{"formula": "isolated Fe adatom on Hf(0001)", "xc": "GGA-PBEsol", "remark": "functionals disagree on its spin", "shortest distance to an Hf atom at the transition state of the lowest-barrier hop [Å]": 2.41, "adatom z coordinate at the saddle point of the easiest hop, with the clean surface's topmost atom at z = 0 [Å]": 1.65, "adatom local spin magnetic moment, magnitude, by Hirshfeld analysis at the saddle of the minimum-barrier hop [μB]": 1.10}